Calculated properties

ωB97M-V/SMD//B3LYP-D4 predicts that the aqueous cleavage of the Ge-Ge bond of Ge(OH)3-GeH3 (a cluster model of germanium) by acid hydrolysis with H3O⁺ (3 further explicit waters, etchant at 1 mol/L, associative path) (remark: this method missed its lab check; probably too high, as the hydronium must stay beside the bond) has an electronic energy of the pre-reaction complex with respect to the separated reactants of -47.8 kJ/mol, an electronic energy of the first transition state (Ge–O bond formation with hydrogen transfer) with respect to the isolated reactants of -18.7 kJ/mol, a ΔE_elec of the first intermediate (adduct) vs. separated reactants of -38.2 kJ/mol, a ΔEel of the second saddle point vs. separated reactants, Ge-Ge breaks and 2 H transfers of 135.9 kJ/mol, an electronic energy of IM2 (bond cleaved, new group attached to the centre) with respect to the isolated reactants of 134.1 kJ/mol and an electronic energy of the third transition state (2 hydrogen transfers) with respect to the isolated reactants of 139.1 kJ/mol.
ωB97M-V/SMD//B3LYP-D4 predicts that the aqueous cleavage of the Ge-Ge bond of Ge(OGeH3)2(GeH3)-GeH3 (a cluster model of germanium under its native oxide) by OH⁻ (3 extra explicit H2O, [etchant] = 1 M, associative pathway) (remark: this method missed its lab check) has an electronic energy of the pre-reaction complex with respect to the separated reactants of -45.5 kJ/mol, a ΔE_elec of TS1 (Ge-O formation) vs. separated reactants of -28.2 kJ/mol, a ΔE_elec of the first intermediate (adduct) vs. separated reactants of -54.7 kJ/mol, an electronic energy of TS2 (Ge–Ge bond cleavage) relative to separated reactants of -18.1 kJ/mol, an electronic energy of IM2 (bond cleaved, new group attached to the centre) with respect to the isolated reactants of -28.3 kJ/mol and a ΔEel of the H-transfer transition state TS3 vs. separated reactants of 9.5 kJ/mol.
ωB97M-V/SMD//B3LYP-D4 gives the aqueous cleavage of the Si-Si bond of Si(OH)2-Si on an edge of a ten-atom cage cut from silicon and capped with H, as on a (100) face (a cluster model of silicon) by HF with H3O⁺ (3 further explicit waters, etchant at 1 mol/L, its parts already together, associative path) (remark: this method missed its lab check) an electronic energy of the pre-reaction complex with respect to the separated reactants of -42.7 kJ/mol, a TS1 electronic energy relative to infinitely separated reactants (Si-F bond forming, 2 H transfers) of -1.9 kJ/mol, an electronic energy change on forming the intermediate adduct from the isolated reactants of -22.4 kJ/mol, a ΔEel of the second saddle point vs. separated reactants, Si-Si breaks and 3 H transfers of 12.3 kJ/mol and a ΔE_elec of the product complex vs. separated reactants of -154.8 kJ/mol.
ωB97M-V/SMD//B3LYP-D4 gives H3O⁺-mediated Si–Ge bond hydrolysis in Si(GeH3)2(OH)–GeH3 (SiGe cluster model) in aqueous solution (explicit solvation by 3 extra waters, 1 molar etchant, direct channel, not via an adduct) (remark: this method missed its lab check; probably too high, as the hydronium must stay beside the bond) an electronic energy of the pre-reaction complex with respect to the separated reactants of -39.0 kJ/mol, an electronic energy of the first transition state relative to the separated reactants (Si-O forms, Si-Ge breaks and H transfer) of 67.4 kJ/mol, an electronic energy of the intermediate (bond cleaved, new group on the center) relative to the separated reactants of 64.0 kJ/mol, an electronic energy ΔE of the second TS (transfer of 3 H) measured from the separated reactants of 69.2 kJ/mol and a ΔE_elec of the product complex vs. separated reactants of -92.0 kJ/mol.
ωB97M-V/SMD//B3LYP-D4 predicts that In–O bond cleavage in InCl2(H2O)-OIn(OH)2(H2O) (a cluster model of In2O3) by F⁻ in aqueous solution (3 additional explicit waters, etchant concentration 1 mol/L, via initial coordination of the entering group to the metal) (remark: this method missed its lab check; includes the metal's uptake of water; the metal may hold too few waters; forms with a further bridge, which can be much lower, were left out) has an electronic energy of the pre-reaction complex with respect to the separated reactants of -141.1 kJ/mol, a ΔE_elec of TS1 (In-F formation) vs. separated reactants of -100.2 kJ/mol, an electronic energy of the pre-cleavage intermediate bearing a new non-water ligand on the metal, referenced to the free reactants of -144.2 kJ/mol, a ΔE_elec of the In–O bond-breaking transition state TS2 vs. separated reactants of -102.1 kJ/mol and a ΔE_elec of the product complex vs. separated reactants of -102.2 kJ/mol.
ωB97M-V/SMD//B3LYP-D4 gives the Si–O bond cleavage of Si(CH2Cl)(CH3)2–OSiH3 by HF in aqueous solution (cluster model of a silylated oxide or low-k dielectric film) (3 extra explicit H2O, [etchant] = 1 M, associative pathway) (remark: this method missed its lab check) an electronic energy of the pre-reaction complex with respect to the separated reactants of -21.1 kJ/mol, a TS1 electronic energy relative to infinitely separated reactants (Si-F bond forming, 2 H transfers) of 39.0 kJ/mol, an electronic energy change on forming the intermediate adduct from the isolated reactants of 34.0 kJ/mol, an E_elec of transition state TS2 (Si–O cleavage with 2-fold H transfer) relative to the sum of the isolated reactant energies of 37.5 kJ/mol and a ΔE_elec of the product complex vs. separated reactants of -31.1 kJ/mol.
ωB97M-V/SMD//B3LYP-D4 predicts that the aqueous cleavage of the Si-O bond of Si(OSiH3)F2-OSiH3 (a cluster model of SiO2) by H3PO4 (4 further explicit waters, etchant at 1 mol/L, associative path) (remark: this method missed its lab check) has an electronic energy of the pre-reaction complex with respect to the separated reactants of -38.0 kJ/mol, a ΔE_elec of TS1 (Si-O formation) vs. separated reactants of -26.6 kJ/mol, a ΔE_elec of the first intermediate (adduct) vs. separated reactants of -47.5 kJ/mol, an electronic energy of the hydrogen-transfer transition state (TS2) referenced to the infinitely separated reactants of -21.3 kJ/mol, an electronic energy of the adduct intermediate IM2 with respect to the separated reactants of -24.9 kJ/mol and an electronic energy of TS3 (Si-O bond cleavage) relative to the separated reactants of -13.4 kJ/mol.
ωB97M-V/SMD//B3LYP-D4 predicts that the aqueous cleavage of the In-O bond of In(OH)2(H2O)-OIn(OH)2(H2O) (a cluster model of In2O3) by H2PO4⁻ (3 further explicit waters, etchant at 1 mol/L, a path on which the metal first binds the new group) (remark: this method missed its lab check; includes the metal's uptake of water; the metal may hold too few waters; forms with a further bridge, which can be much lower, were left out) has an electronic energy of the pre-reaction complex with respect to the separated reactants of -140.6 kJ/mol, an electronic energy of the first transition state (In–O bond formation with hydrogen transfer) with respect to the isolated reactants of -123.9 kJ/mol, an electronic energy of the pre-cleavage intermediate bearing a new non-water ligand on the metal, referenced to the free reactants of -170.3 kJ/mol, a ΔE_elec of the In–O bond-breaking transition state TS2 vs. separated reactants of -133.6 kJ/mol and a ΔE_elec of the product complex vs. separated reactants of -141.8 kJ/mol.
ωB97M-V/SMD//B3LYP-D4 predicts that the aqueous cleavage of the Si-H bond of Si(OSiH3)2(SiH3)-H (a cluster model of silicon's native oxide) by F⁻ with NH4⁺ (associative mechanism, 3 additional explicit waters, preformed etchant complex at 1 mol/L) (remark: this method missed its lab check) has an electronic energy of the pre-reaction complex with respect to the separated reactants of -48.1 kJ/mol, a ΔE_elec of TS1 (Si-F formation) vs. separated reactants of -30.3 kJ/mol, an electronic energy change on forming the intermediate adduct from the isolated reactants of -52.1 kJ/mol, an electronic energy of the second transition state relative to the separated reactants (Si-N forms, Si-H breaks and H transfer) of 13.1 kJ/mol and a ΔE_elec of the product complex vs. separated reactants of -116.3 kJ/mol.
ωB97M-V/SMD//B3LYP-D4 gives the aqueous cleavage of the Ga-O bond of Ga(OH)2(H2O)-OSi(OH)3 (a cluster model of a silicate of Ga) by acid hydrolysis with H3O⁺ (3 further explicit waters, etchant at 1 mol/L, hydrolysis) (remark: this method missed its lab check; includes the metal's uptake of water; the metal may hold too few waters; forms with a further bridge, which can be much lower, were left out) an electronic energy of the pre-reaction complex with respect to the separated reactants of -94.1 kJ/mol and a ΔE_elec of the product complex vs. separated reactants of -82.7 kJ/mol.
ωB97M-V/SMD//B3LYP-D4 predicts that the aqueous cleavage of the Ti-O bond of Ti(OH)2F-OTi(OH)3 (a cluster model of TiO2) by HCl (3 further explicit waters, etchant at 1 mol/L, its parts already together, a path on which the metal first binds the new group) (remark: this method missed its lab check; includes the metal's uptake of water; the metal may hold too few waters; forms with a further bridge, which can be much lower, were left out) has an electronic energy of the pre-reaction complex with respect to the separated reactants of -119.1 kJ/mol, a ΔE_elec of TS1 (Ti-Cl formation) vs. separated reactants of -69.3 kJ/mol, an electronic energy of the pre-cleavage intermediate bearing a new non-water ligand on the metal, referenced to the free reactants of -107.9 kJ/mol, a ΔE_elec of the Ti–O bond-breaking transition state TS2 vs. separated reactants of -78.0 kJ/mol and a ΔE_elec of the product complex vs. separated reactants of -85.5 kJ/mol.
ωB97M-V/SMD//B3LYP-D4 predicts that Si(GeH3)(OH)2–GeH3 + H2O (aqueous Si–Ge cleavage, SiGe cluster model) (neat H₂O, associative path, 4 added explicit H₂O) (remark: this method missed its lab check) has an electronic energy of the pre-reaction complex with respect to the separated reactants of -50.5 kJ/mol, a ΔE_elec of TS1 (Si-O formation) vs. separated reactants of -3.6 kJ/mol, a ΔE_elec of the first intermediate (adduct) vs. separated reactants of -7.3 kJ/mol, an electronic energy of TS2 (Si-Ge bond cleavage and H transfer) relative to the separated reactants of 21.1 kJ/mol, an electronic energy of IM2 (bond cleaved, new group attached to the centre) with respect to the isolated reactants of -7.0 kJ/mol and a ΔEel of the H-transfer transition state TS3 vs. separated reactants of -4.9 kJ/mol.